{"compound": "AlKP₂", "space_group": "#19", "method": "HSE06", "E_f [eV per atom]": -0.61}
{"compound": "PbScHf3Ta2Sb3S18", "space_group": "P321", "method": "r2SCAN", "E_f [eV per atom]": -1.14}
{"compound": "Al₃BaLiN₄", "space_group": "#84", "method": "r2SCAN", "electronic part of the relative permittivity at the r²SCAN level": 4.97}
{"compound": "AgSrAsO₄", "space_group": "#63", "method": "r2SCAN", "magnetic moment [μB per atom]": 0.00}
{"compound": "Na₄Si₃B₃O₁₂Br (110) surface", "space_group": "#218", "method": "band alignment in G0W0 (on r²SCAN's bands)", "remark": "a learned potential puts a cut that couldn't be used 0.54 J/m² lower", "ionisation potential of the most stable crystal face from one-shot GW [eV]": 10.15, "EA (G0W0, most stable surface) [eV]": 1.31}
{"compound": "PbCa₃S₄", "space_group": "#11", "system": "P-for-S substitution (P_S)", "method": "r²SCAN, against HSE06's band edges", "EA − EV of the dopant [eV]": 0.54}
{"compound": "Ta₂Ti₂NaN₅ (201) surface", "space_group": "#12", "method": "PBEsol", "specific surface energy [J m⁻²]": 1.36}
{"compound": "Nb₃Ti₂S₄", "space_group": "#12", "method": "PBEsol", "V/N [Å^3/atom]": 16.4}
{"compound": "BAsO₃", "space_group": "#146", "method": "r²SCAN+rVV10", "V/N [Å^3/atom]": 13.3}
{"compound": "AlGaSeS", "space_group": "#186", "method": "r2SCAN", "E_f [eV per atom]": -0.85}
{"compound": "Tm₂BaO₄", "space_group": "#62", "system": "H in an interstitial position (Hᵢ)", "method": "derived from the study of a defect (r²SCAN, against HSE06's band edges), and from the study of self-trapping (r²SCAN, with the carrier's self-interaction removed)", "hole-to-proton replacement energy [eV]": -1.26}
{"compound": "Hf2NiPt5", "space_group": "Amm2", "method": "r2SCAN", "theoretical density [g/cm3]": 18.56, "signed distance to the hull of all other phases (positive above) [meV/atom]": 29, "E_coh [eV per atom]": 6.76, "total DOS at the Fermi energy [per eV per atom]": 0.17}